1. tetragonal BaIrGeBi (space group P4/nmm, No. 129): r²SCAN+rVV10 absolute value of the nuclear quadrupole coupling constant of germanium 13.0 MHz, position of the highest-frequency peak in the germanium NQR spectrum 2.17 MHz, bismuth electric field gradient (Vzz) -87.5 ×10²¹ V/m², η of the EFG at Bi 0.00, absolute value of the nuclear quadrupole coupling constant of bismuth 893 MHz, position of the highest-frequency peak in the bismuth NQR spectrum 149 MHz
2. orthorhombic scandium niobium oxide (ScNbO₄) (space group Pnc2, No. 30): r2SCAN absolute value of the nuclear quadrupole coupling constant of niobium 82.0 MHz, position of the highest-frequency peak in the niobium NQR spectrum 12.6 MHz
3. tetragonal intermetallic LaZn₉Al₂ (space group I4₁/amd, No. 141): r2SCAN absolute value of the nuclear quadrupole coupling constant of aluminum 4.71 MHz, position of the highest-frequency peak in the aluminum NQR spectrum 1.30 MHz
4. monoclinic lanthanum copper carbide (LaCuC) (space group C2/m, No. 12): r2SCAN absolute value of the nuclear quadrupole coupling constant of copper 29.9 MHz, position of the highest-frequency peak in the copper NQR spectrum 15.3 MHz, carbon electric field gradient (Vzz) -5.20 ×10²¹ V/m², η of the EFG at C 0.05
5. LiMg2AlS4 (space group Pmn21): r2SCAN absolute value of the nuclear quadrupole coupling constant of magnesium 0.982 MHz, position of the highest-frequency peak in the magnesium NQR spectrum 0.271 MHz, aluminum electric field gradient (Vzz) 0.111 ×10²¹ V/m², η of the EFG at Al 0.04, absolute value of the nuclear quadrupole coupling constant of aluminum 0.392 MHz, position of the highest-frequency peak in the aluminum NQR spectrum 0.118 MHz
6. monoclinic Sc₆GeSe₃S₂ (space group C2/m, No. 12): r2SCAN absolute value of the nuclear quadrupole coupling constant of sulfur 0.092 MHz, position of the highest-frequency peak in the sulfur NQR spectrum 0.046 MHz
7. trigonal cesium plutonium chloride (Cs₂PuCl₆) (space group P3̄m1, No. 164): r²SCAN+U absolute value of the nuclear quadrupole coupling constant of chlorine 11.3 MHz, position of the highest-frequency peak in the chlorine NQR spectrum 5.68 MHz
8. tetragonal copper zinc manganese sulfide (CuZn₂MnS₄) (space group I4̄2m, No. 121): r2SCAN absolute value of the nuclear quadrupole coupling constant of zinc 1.35 MHz, position of the highest-frequency peak in the zinc NQR spectrum 0.406 MHz, manganese electric field gradient (Vzz) -0.40 ×10²¹ V/m², η of the EFG at Mn 0.00, absolute value of the nuclear quadrupole coupling constant of manganese 3.18 MHz, position of the highest-frequency peak in the manganese NQR spectrum 0.953 MHz